Calculated properties

CSi2 (I41/amd)
functional: SOGGA11
density of states within about 0.2 eV of the Fermi level: 0.255 states/eV per atom

rhombohedral LaCuPdIn intermetallic (R3m)
functional: r2SCAN
formation energy: -0.56 eV per atom

orthorhombic Ga5PAs2Sb2 (Imm2)
functional: HSE06
electron effective mass: 0.06 electron masses

triclinic CsPOBrCl3 (P1)
functional: PBEsol
bulk modulus: 7 GPa